First-principles data

formula	space group	system	method	remark	result
CuAl$_7$	Fm-3m	Ag on the Cu site, with 25% silver	DFT-HSE06	doubtful: the k-mesh, or the interpolation on it, may be too coarse	mean density of states in a window of roughly ±0.4 eV centred on E$_F$ 0.303 states/eV per atom
Y2S2Se	Immm	(100) surface, 12.0 Å film	DFT-PBEsol	-	valence band maximum below the vacuum level 4.8 eV
Zr$_4$AlAs	P4/mcc	neutral Zr monovacancy, periodic cell with 24 atoms	AM05	-	mean density of states in a window of roughly ±0.4 eV centred on E$_F$ 0.881 states/eV per atom
Zr$_2$BN	Cmcm	(001) face, 8.0 Å thick film	r²SCAN+SOC	-	calculated electronic band gap 0.0 eV